Simulation summary

A C atom (bonded to 2 H, C and Ga; C-C 1.53 Å, C-Ga 1.99 Å; one of 2 alike) of intact adsorbed GaEt3 on clean GaAs(110) surface (surface coverage 0.74 nm⁻²) was studied in HSE06 ΔSCF on r2SCAN+rVV10 geometries (remark: not checked against measurements; at best metastable, as a reacted form is lower), where its core-level C 1s binding-energy shift (relative to C bonded to 2 H, C and Ga in gaseous GaEt3) equals -1.29 eV.
thermal ALD of Ru on Ru(0001) from RuH2(PF3)4, then N2H4 (doses: 10 Pa for 2 s then 100 Pa for 10 s, with 5 s purges) was studied in a mean-field microkinetic model on r2SCAN+rVV10//rev-vdW-DF2 (worse than guessing on published processes) (remark: this model missed its lab check; unlimited, CVD-like growth from an endless supply of gas), where its net Ru growth per cycle (100 °C) equals 0.31 atoms/nm² and its net Ru growth per cycle (300 °C) equals 0.45 atoms/nm².
An ordered monolayer of the thiol C6HF5S (R-SH → RS* + H*, R = pentafluorophenyl, H* on a surface anion) on pristine GaN(10-10) (molecular coverage 3.04 nm⁻², 1 per periodic cell) was studied in BEEF-vdW on rev-vdW-DF2 geometries (remark: not checked against measurements), where its reaction energy per molecule (from the uncoated surface and the gas, negative if favourable) equals -2.77 eV.
the reaction Ru(CO)4* → Ru(CO)3* + CO* on Ru/Si-terminated CsCl-type RuSi(110) precovered with 4.1 I per nm² (0.97 nm² cell) was studied in optB88-vdW//rev-vdW-DF2 (remark: the same calculation in rev-vdW-DF2 missed its lab check on clean surfaces' barriers; the saddle has no imaginary mode on a rigid slab; the saddle is mainly another motion than the bond's breaking), where its activation barrier from the adsorbed reactant equals 0.45 eV and its energy of the transition state relative to the gas-phase reactant equals -1.90 eV.
Within HSE06 on r2SCAN geometries, an O atom (bonded to 1 In, 1 Ga and 2 Zn; 2.92 Å from the defect) at interstitial H (charge -1; as H on metal; nearest metals In at 1.9 Å, In at 2.2 Å, Ga at 2.8 Å, Zn at 2.9 Å and In at 2.9 Å) in a-In–Ga–Zn–O with cation ratio In:Ga:Zn = 3:1:1 (remark: such values missed their lab check; a learned potential made the glass; usually not the lowest form at this charge) is found to have a quadrupole coupling C_Q of ¹⁷O of -3.18 MHz.
In on P's site near the interface of pseudomorphic In0.5Ga0.5As on InP(001) (2.1 Å into the InP from interface 1, at a site bonded to 4 In) was studied in HSE (remark: one site in one model; one charge is only metastable; this method missed its lab check), where its vertical level above valence band of In0.5Ga0.5As (charge -1 to -2) equals 1.12 eV, its relaxation energy after the vertical transition (charge -1 to -2) equals 0.23 eV, its vertical level above valence band of In0.5Ga0.5As (charge -2 to -1) equals 0.68 eV, its relaxation energy after the vertical transition (charge -2 to -1) equals 0.21 eV and its mass-weighted displacement ΔQ between the charge states (-1/-2) equals 3.3 amu^½ Å.
CH3CH2CH2/Rh(100) was studied in optB88-vdW//rev-vdW-DF2 (remark: the same calculation in rev-vdW-DF2 missed its lab check), where its formation energy (against CH4(g) and H2(g)) equals 1.37 eV.
An In atom (bonded to 5 O; 3.79 Å from the defect) at interstitial H (charge -1; as H on metal; nearest metals Ga at 1.6 Å, In at 2.1 Å, Ga at 3.0 Å, Ga at 3.1 Å and Ga at 3.4 Å) in amorphous In-Ga oxide (In:Ga = 2:1) was studied in HSE06 on r2SCAN geometries (remark: such values missed their lab check, which had only other elements; a learned potential made the glass; usually not the lowest form at this charge; the sign means little, as η is near 1), where its quadrupole coupling C_Q of ¹¹⁵In equals -347 MHz.
O vacancy close to the Ge(001)/SiO2 interface (distance to interface 2 = 0.7 Å, in a-SiO2, nearest neighbors 1 × Ge, 1 × Si) was studied in HISS (remark: one site in one model; shallow levels aren't counted), where its stable charge across the gap of Ge equals 0.00 e.
the zirconium oxide ZrO2 (space group No. 29) (polar orthorhombic phase (b < c < a), tension in the [010] direction, other stresses zero) was studied in r²SCAN (remark: this method missed its lab check), where its ideal tensile strength (first peak of the true stress) equals 37.6 GPa and its ratio of the ideal strength to the Young's modulus equals 0.120.
Within r2SCAN+rVV10, the reaction Ga-O + NH3 → Ga-NH2 + H-O of one molecule with one Ga-O bond in Ga2O3 in non-crystalline form (one representative bond, d(Ga–O) = 1.84 Å, forming ∠Ga–O–Ga = 114° and 114°, attacked Ga bound to 4 O, leaving O to 3 Ga) (remark: a learned potential made the glass; other bonds change too; the attacked bond doesn't fully break; includes a lasting rearrangement of the glass) is found to have a zero-point correction to the transition-state energy (relative to the free gas and the empty glass) of 0.02 eV and a zero-point correction to the reaction energy (from the free gas and the empty glass) of 0.16 eV.
Within r²SCAN, intermetallic NiAl3 (space group No. 62) (cementite-type structure, axes c < a < b, in tension along [010], other stresses relaxed) is found to have a true tensile stress (at 1% tensile strain) of 1.64 GPa, a true tensile stress (at 2.5% tensile strain) of 4.15 GPa, a true tensile stress (at 5% tensile strain) of 8.02 GPa, a true tensile stress (at 7.5% tensile strain) of 9.87 GPa and a true tensile stress (at 10% tensile strain) of 11.8 GPa.
gaseous Ni(PH3)⁻ (doublet, in loosely held pieces, anion of: (phosphine)nickel) was studied in ωB97X-D3(BJ), where its Ni-P distance equals 3.933 Å.
An ordered monolayer of the alcohol C12H26O (R-OH → RO* + ½ H2, R = dodecyl) on unmodified platinum (111) (molecular coverage 3.75 nm⁻², 1 per periodic cell) was studied in rev-vdW-DF2 (remark: this kind of calculation missed its lab check; such tilts were far too large), where its tilt of the tails from the surface normal equals 49 degrees.
initially bare hexagonal La2O3(0001), after replacing 1.7 O per nm² by 2 Br each (1.20 nm² cell) was studied in r2SCAN+rVV10, where its shift of the vacuum level from the unmodified surface (against the potential deep in the slab) equals 1.40 eV.
A W atom (in F4W; bonded to 4 F, and to N and 2 Ti of the surface) of the adsorbed product of the step WF5* → WF4* + F* (earlier: WF6 dissociates at its bond to F) on clean TiN(100) surface (surface coverage 0.86 nm⁻²) was studied in RPBE ΔSCF on r2SCAN+rVV10 geometries (remark: not checked against measurements; the product may have lower forms; less sure for a transition metal in a compound), where its core-level W 4f7/2 binding-energy shift (relative to W bonded to 6 F in gaseous WF6, after adding the adsorbate-free surface's work function) equals -10.32 eV.